DFT results

Formula	System	Theory	Remark	Change in supercell dipole along the outward surface normal, from the pre-reaction surface to the post-reaction surface free of gaseous products [e Å]
α-cristobalite SiO2(101) with 4.9 single silanols per nm²	etch step (*O)SiF3 + HF(g) + NH3(g) → *OH + NH3(g) + SiF4(g) (HF breaking the last Si-O back bond, with NH3 as the proton's relay), 1.63 nm² cell	r2SCAN+rVV10	-	0.22
(111)-oriented germanium in which every top surface atom carries one H atom	etch step (*Ge)GeF3 + HF(g) + NH3(g) → *GeH + GeF4(g) + NH3(g) (HF breaking the last Ge-Ge back bond, with NH3 as the proton's relay; once the site has reacted with 2 HF), 1.25 nm² cell	r2SCAN+rVV10	may include the relief of strain in an etched pit	0.51